Formula	Symmetry	Case	Functional	Remark	Result
tin interstitial in amorphous ZrO$_{2}$	-	E$_{F}$ at midgap	PBEsol on r²SCAN geometries	not checked against measurements; a learned potential made the glass	equilibrium charge state 4 e
indium phosphide	F$\bar{4}$3m	interstitial Be at the P core of the 90° Shockley partial, Burgers vector 1/6⟨112⟩, line along ⟨110⟩, glide plane (111), core structure: glide set, with the double-period reconstruction, one defect per 16.7 Å of line	HSE06 on r²SCAN geometries	not checked against measurements	lowest-formation-energy charge state in the dislocation core, E$_{F}$ at midgap 0.00 e; most stable charge state in the bulk with the Fermi level at mid-gap 2 e; ε(0/-2) − E$_{VBM}$,bulk at the core 0.76 eV
carbon	Fd$\bar{3}$m	Ge on C's site at the 30° Shockley partial, Burgers vector 1/6⟨112⟩, line along ⟨110⟩, glide plane (111), core structure: glide set, with its core atoms paired along the line, one defect per 10.1 Å of line	HSE06 on r²SCAN geometries	not checked against measurements	lowest-formation-energy charge state in the dislocation core, E$_{F}$ at midgap 0.00 e; most stable charge state in the bulk with the Fermi level at mid-gap 0.00 e; ε(0/-2) − E$_{VBM}$,bulk at the core 4.28 eV
interstitial Mn in organosilicate glass (SiCOH) with a CH3/Si ratio of 2/3	-	E$_{F}$ at midgap	DD-PBE0 on r²SCAN geometries	not checked against measurements; the glass is a bond-switching model; a higher charge may be more stable; no lower charge was tried	equilibrium charge state 2 e
indium interstitial in amorphous Zn$_{2}$SiO$_{4}$	-	E$_{F}$ at midgap	HSE06 on r²SCAN geometries	not checked against measurements; a learned potential made the glass	equilibrium charge state 3 e
Sr atom inserted into amorphous SiBCN containing 8% H	-	E$_{F}$ at midgap	r²SCAN+rVV10 on r²SCAN geometries	not checked against measurements; the glass is a bond-switching model; no lower charge was tried; the guest binds to a flaw of the glass in some cells	equilibrium charge state 0.00 e
zinc oxide	P6$_{3}$mc	Al on Zn's site at the threading screw (c-type) dislocation, b = [0001], line direction [0001], lowest-energy core found, one defect every 10.4 Å along the line	HSE06 on r²SCAN geometries	not checked against measurements	lowest-formation-energy charge state in the dislocation core, E$_{F}$ at midgap 1 e; most stable charge state in the bulk with the Fermi level at mid-gap 1 e
germanium	Fd$\bar{3}$m	Zn on Ge's site at the Lomer edge dislocation, Burgers vector 1/2⟨110⟩, line along ⟨110⟩, glide plane (001), core structure: 5/7 ring, one defect per 16.1 Å of line	HSE06 on r²SCAN geometries	not checked against measurements; an electronic state is unsure; the crystal between the cell's cores is strongly sheared	lowest-formation-energy charge state in the dislocation core, E$_{F}$ − E$_{V}$ = 12% of E$_{g}$ -2 e; equilibrium charge state q in the bulk for E$_{F}$ = E$_{VBM}$ + 12% of E$_{g}$ -2 e
manganese interstitial in amorphous HfSiO$_{4}$	-	E$_{F}$ at midgap	r²SCAN+rVV10 on r²SCAN geometries	not checked against measurements; a learned potential made the glass	equilibrium charge state 2 e
GaAs	F-43m	As vacancy at the Ga core of the Frank partial of vacancy type, Burgers vector 1/3⟨111⟩, line along ⟨110⟩, fault plane (111), lowest core structure found, one defect per 16.0 Å of line	HSE06 on r²SCAN geometries	not checked against measurements	lowest-formation-energy charge state in the dislocation core, E$_{F}$ at midgap -1 e; most stable charge state in the bulk with the Fermi level at mid-gap 1 e; charge transition level ε(+3/+1) in the bulk, relative to the VBM 0.08 eV; charge transition level ε(+1/-1) in the bulk, relative to the VBM 0.80 eV; charge transition level ε(-1/-3) in the bulk, relative to the VBM 1.13 eV
rhodium interstitial in amorphous Al$_{2}$SiO$_{5}$	-	E$_{F}$ at midgap	DD-PBE0 on r²SCAN geometries	not checked against measurements; a learned potential made the glass	equilibrium charge state 1 e
titanium interstitial in amorphous AlN	-	E$_{F}$ at midgap	r2SCAN	not checked against measurements; a learned potential made the glass; an electronic state is unsure	equilibrium charge state 1 e
extra Ir atom in OSG (SiCOH) with a CH3:Si ratio of 1:3	-	E$_{F}$ at midgap	DD-PBE0 on r²SCAN geometries	not checked against measurements; the glass is a bond-switching model	equilibrium charge state 0.00 e
single Ir impurity atom in densified SiO$_{2}$ glass	-	E$_{F}$ at midgap	PBEsol on r²SCAN geometries	not checked against measurements; the glass is a bond-switching model	equilibrium charge state 0.00 e
indium interstitial in amorphous WO$_{3}$	-	E$_{F}$ at midgap	DD-PBE0 on r²SCAN geometries	not checked against measurements; a learned potential made the glass	equilibrium charge state 3 e
gallium interstitial in amorphous Y$_{2}$O$_{3}$	-	E$_{F}$ at midgap	HSE06 on r²SCAN geometries	not checked against measurements; a learned potential made the glass	equilibrium charge state 3 e
lanthanum interstitial in amorphous SrTiO$_{3}$	-	E$_{F}$ at midgap	r2SCAN	not checked against measurements; a learned potential made the glass	equilibrium charge state 3 e
an extra Sc atom in organosilicate glass (SiCOH) with one methyl group to each Si	-	Fermi level at mid-gap	HSE06 on r²SCAN geometries	not checked against measurements; the glass is a bond-switching model; a higher charge may be more stable	equilibrium charge state 1 e
silicon carbide	P6$_{3}$mc	C on Si's site at the C core of the basal 30° Shockley partial, 4H polytype, Burgers vector 1/3⟨1-100⟩, line along ⟨11-20⟩, glide plane (0001), core structure: glide set, with its core atoms paired along the line, one defect per 12.3 Å of line	HSE06 on r²SCAN geometries	not checked against measurements	lowest-formation-energy charge state in the dislocation core, E$_{F}$ at midgap 0.00 e; most stable charge state in the bulk with the Fermi level at mid-gap 0.00 e
an extra Ir atom in amorphous Si2N2O	-	Fermi level at mid-gap	r²SCAN+rVV10 on r²SCAN geometries	not checked against measurements; a learned potential made the glass; no lower charge was tried; the guest binds to a flaw of the glass in some cells	equilibrium charge state -1 e
gallium nitride	P6$_{3}$mc	interstitial N at the threading edge (a-type) dislocation, Burgers vector 1/3⟨11-20⟩, line along [0001], glide plane (1-100), core structure: 8 ring, one defect per 10.4 Å of line	HSE06 on r²SCAN geometries	not checked against measurements	lowest-formation-energy charge state in the dislocation core, E$_{F}$ at midgap 0.00 e; ε(+3/+2) − E$_{VBM}$,bulk at the core 0.80 eV; ε(+2/+1) − E$_{VBM}$,bulk at the core 0.95 eV; ε(+1/0) − E$_{VBM}$,bulk at the core 1.60 eV; ε(0/-1) − E$_{VBM}$,bulk at the core 1.98 eV; ε(-1/-2) − E$_{VBM}$,bulk at the core 2.70 eV
GaSb	F-43m	Cd on Ga's site at the Ga core of the 30° Shockley partial, Burgers vector 1/6⟨112⟩, line along ⟨110⟩, glide plane (111), core structure: glide set, with its core atoms paired along the line, one defect per 17.3 Å of line	HSE06 on r²SCAN geometries	not checked against measurements; an electronic state is unsure	lowest-formation-energy charge state in the dislocation core, E$_{F}$ at midgap -1 e; most stable charge state in the bulk with the Fermi level at mid-gap -1 e
one excess Y atom in hydrogenated a-SiCN at 21 at.% H	-	E$_{F}$ at midgap	PBEsol on r²SCAN geometries	not checked against measurements; the glass is a bond-switching model; the guest binds to a flaw of the glass in some cells	equilibrium charge state 1 e
iridium interstitial in amorphous Zr$_{2}$Al$_{2}$O$_{7}$	-	E$_{F}$ at midgap	HSE06 on r²SCAN geometries	not checked against measurements; a learned potential made the glass	equilibrium charge state 1 e